| compound | symmetry | case | method | remark | result |
|---|---|---|---|---|---|
| Sr₂LuCr₃O₈ | P4/mmm, #123 | - | r²SCAN | - | net spin moment 0.00 μB/atom |
| SnGeSi₂O₈ | C2, #5 | (001)-plane biaxial strain: -3% | r²SCAN | - | E_strain 3.429 meV atom⁻¹; average in-plane normal stress (+ tensile, − compressive) -1.254 GPa |
| LaRh4Co3O12 | Im-3 | - | PBE+U | - | V/N 10.6 Å3/atom |
| Pb₈S₃Se₅ | Pm, #6 | (001)-plane biaxial strain: +1.6% | rev-vdW-DF2 | - | calculated band-gap energy 0.45 eV |
| NbW₃S₈ | Pmm2, #25 | (010)-plane biaxial strain: +1.2% | GFN1-xTB (tight binding) | - | V/N 17.2 Å3/atom |
| Li₃Mn₈O₁₆ | P4̄m2, #115 | - | PBE+U | - | lattice constant a 5.993 Å; c-axis lattice parameter 8.165 Å |
| KNaZn₂F₆ | Fm3̄m, #225 | under 12 GPa pressure | PBE | - | lattice constant a 7.848 Å; D_calc 4.217 g/cm³; average nearest-neighbor distance 2.124 Å; shortest bond length from K to its first coordination sphere 2.775 Å; distance from K to its farthest first-shell neighbor 2.775 Å; volumetric change -11.60 % |
| GeSi₅ | I4̄m2, #119 | (110)-plane biaxial strain: -1.5% | GW (G0W0 from PBE) | doubtful: the step to a band edge, which was taken from another method's bands, may not hold here | calculated band-gap energy 0.85 eV |
| GaSr₂VO₆ | P4/mmm, #123 | - | PBEsol | - | density of electronic states g(E) within roughly 0.2 eV on either side of the Fermi level 0.089 states/eV per atom |
| Li₂TlPb | Fm3̄m, #225 | cell parameters taken from Li₂CdPb | PBE | - | compression modulus 44 GPa |
| rock salt HfN | Fm3̄m, #225 | - | PET-OMat-S (machine-learned potential) | - | largest normal-mode wavenumber at the simulation cell's Brillouin-zone center 474.1 cm-1 |
| ScGe₂SbS₅ | P3m1, #156 | - | LDA | doubtful | conduction-band effective mass 0.73 m_0 |
| MoVS3Se | P3m1 | -2.4% biaxial strain in the (0001) plane | LDA | - | density of electronic states g(E) within roughly 0.2 eV on either side of the Fermi level 0.519 states/eV per atom; largest single-site spin moment (m_max) 0.000 Bohr magnetons |
| GeIn₂S₂Te₂ | Imm2, #44 | - | r²SCAN | - | lattice constant a 5.563 Å; unit cell dimension b 5.923 Å; c-axis lattice parameter 11.14 Å; D_calc 5.625 g/cm³; average nearest-neighbor distance 2.592 Å |
| Ta₂S₅ | Pmmn, #59 | - | PBEsol | - | D_calc 4.646 g/cm³; average nearest-neighbor distance 2.256 Å; lattice constant a 4.573 Å; unit cell dimension b 14.57 Å; avg. 1NN shell distance (S site) 2.552 Å |
| MgZnO₂ | C2/m, #12 | [010] axis strained uniaxially by +2% | r²SCAN | - | V/N 9.6 Å3/atom |